Computed values

We ran transition-state theory on r²SCAN+rVV10 on tetrakis(dimethylamido)hafnium adsorbed on a full inhibitor layer of butyltrihydroxysilane (bound by Si(nBu)(OH)3 → SiC4H11O3* + ½ H2; 5.4 per nm²) on bare Cu(111) surface (A = 1.48 nm², P = 10 Pa) (remark: not checked against measurements; the reference layer relaxed to a lower form; with estimated vibrations) and found that its log10 of the equilibrium fractional coverage of the molecular (non-dissociated) precursor state at 250 °C, ignoring its reactions is -10.8.
We ran transition-state theory on rev-vdW-DF2//r²SCAN+rVV10 on MoO2Cl2 adsorbed on (001)-oriented monoclinic HfO₂ with an aminated surface of 3.8 NH₂ bridges and 3.8 OH bridges per nm² (A = 1.06 nm², P = 10 Pa) (remark: not checked against measurements; the slab has a lower form) and found that its log10 of the equilibrium fractional coverage of the molecular (non-dissociated) precursor state at 250 °C, ignoring its reactions is -0.4.
We ran transition-state theory on rev-vdW-DF2//r²SCAN+rVV10 on AlCl3 adsorbed on bare Mo(110) surface (A = 1.12 nm², P = 10 Pa) (remark: this method missed its lab check on desorption) and found that its log10 of the equilibrium fractional coverage of the molecular (non-dissociated) precursor state at 250 °C, ignoring its reactions is 0.0.
We ran transition-state theory on optB88-vdW//r²SCAN+rVV10 on RuO4 adsorbed on a full inhibitor layer of benzenethiol (bound by PhSH → C6H5S* + ½ H2; 1.9 per nm²), less one molecule per cell, on bare Ru(0001) surface (A = 1.57 nm², P = 10 Pa) (remark: not checked against measurements; with estimated vibrations) and found that its log10 of the equilibrium fractional coverage of the molecular (non-dissociated) precursor state at 250 °C, ignoring its reactions is 0.0.
We ran transition-state theory on r²SCAN+rVV10 on HfCl4 adsorbed on a full inhibitor layer of bis(dimethylamino)dimethylsilane (bound by SiMe2(NMe2)2 + H* → SiC4H12N* + C2H7N; 1.8 per nm²) on non-crystalline Al₂O₃ with 7.2 surface OH groups per square nanometer (A = 1.11 nm², P = 10 Pa) (remark: not checked against measurements; one patch of a glass that a learned potential made; the slab has a lower form; with estimated vibrations) and found that its log10 of the equilibrium fractional coverage of the molecular (non-dissociated) precursor state at 250 °C, ignoring its reactions is -0.2.
We ran transition-state theory on HSE06-D3(BJ)//r²SCAN+rVV10 on tricarbonyl(trimethylenemethane)ruthenium adsorbed on (101) face of α-cristobalite (SiO₂) bearing 4.9 NH₂ groups per square nanometer (A = 1.63 nm², P = 10 Pa) (remark: not checked against measurements; the slab has a lower form; the surface is metastable, as it has a lower form) and found that its log10 of the equilibrium fractional coverage of the molecular (non-dissociated) precursor state at 250 °C, ignoring its reactions is -8.0.
When tricarbonyl(trimethylenemethane)ruthenium adsorbed on a full inhibitor layer of butylphosphonic acid (bound by BuPO3H2 + OH* → PC4H10O3* + H2O; 3.4 per nm²), less one molecule per cell, on a-MoO₃ with 4.1 OH/nm² (Mo native oxide model) (A = 1.46 nm², P = 10 Pa) is calculated with transition-state theory on rev-vdW-DF2//r²SCAN+rVV10 (remark: not checked against measurements; a structure isn't fully relaxed; one patch of a glass that a learned potential made; the reference layer relaxed to a lower form; with estimated vibrations), the log10 of the equilibrium fractional coverage of the molecular (non-dissociated) precursor state at 250 °C, ignoring its reactions is -9.2.
We ran transition-state theory on optB88-vdW//r²SCAN+rVV10 on tetrakis(dimethylamido)hafnium adsorbed on a full inhibitor layer of phenol (bound by phenol → C6H5O* + H*; 1.7 per nm²) on amorphous Si₃N₄ film surface with NH₂ and NH site densities of 4.3 and 4.3 nm⁻², respectively (A = 1.16 nm², P = 10 Pa) (remark: not checked against measurements; one patch of a glass that a learned potential made; the slab has a lower form; with estimated vibrations) and found that its log10 of the equilibrium fractional coverage of the molecular (non-dissociated) precursor state at 250 °C, ignoring its reactions is -2.5.
We ran transition-state theory on optB88-vdW//r²SCAN+rVV10 on HfCl4 adsorbed on a full inhibitor layer of butylphosphonic acid (bound by BuPO3H2 → PC4H10O3* + ½ H2; 5.4 per nm²) on bare Co(0001) (1.47 nm² cell, gas at 10 Pa) (remark: not checked against measurements; with estimated vibrations) and found that its log10 of the equilibrium fractional coverage of the molecular (non-dissociated) precursor state at 250 °C, ignoring its reactions is -9.1.
When Mo(CO)6 adsorbed on a full inhibitor layer of thiophene (bound by thiophene → C4H3S* + ½ H2; 3.9 per nm²), less one molecule per cell, on bare TiN(100) slab (A = 1.78 nm², P = 10 Pa) is calculated with transition-state theory on r²SCAN+rVV10 (remark: not checked against measurements; with estimated vibrations), the log10 of the equilibrium fractional coverage of the molecular (non-dissociated) precursor state at 250 °C, ignoring its reactions is -4.0.
We ran transition-state theory on r²SCAN+rVV10 on H2 adsorbed on a full inhibitor layer of diethyl sulfide (bound by Et2S → C2H5S* + C2H5*; 2.7 per nm²) on bare W(110) surface (A = 1.48 nm², P = 10 Pa) (remark: this method missed its lab check on layers' densities and losses; the reference surface relaxed to a lower form) and found that its log10 of the equilibrium fractional coverage of the molecular (non-dissociated) precursor state at 250 °C, ignoring its reactions is -6.2.
When (tert-butyl)phosphine adsorbed on bare Ge(100), with buckled dimers (p(2×2)) (1.28 nm² cell, gas at 10 Pa) is calculated with transition-state theory on optB88-vdW//r²SCAN+rVV10 (remark: not checked against measurements), the log10 of the equilibrium fractional coverage of the molecular (non-dissociated) precursor state at 250 °C, ignoring its reactions is -1.0.